DFT results

compound  space group  system  theory  ⟨d(S–C)⟩ over 3 neighbours of the defect's second S atom [angstrom]  mean S–C distance (one S of the defect pair to 3 C neighbours) [angstrom]
C  Fd-3m  S on C's site next to S on C's site, charge +1, C2h symmetry  HSE06 at r2SCAN's lattice  1.705  1.705